Crystal; Symmetry; Theory; Average volume per atom [Å^3/atom]
Sr3PdGe3; C2/m; DFT (r2SCAN); 27
orthorhombic LiPaZrS4; Imma; DFT (r2SCAN); 23
ScMn3Pt12; P4/mmm; DFT (r2SCAN); 15
orthorhombic YAg3Ga; Pmmn; DFT (r2SCAN); 20
rhombohedral Sc2CrHfS6; R3; DFT (r2SCAN); 21
orthorhombic V6Fe5Ni; Immm; DFT (r2SCAN); 13
orthorhombic Sc3RhO; Cmcm; DFT (r2SCAN); 16
cubic Fr2RbInF6; Fm-3m; DFT (r2SCAN); 22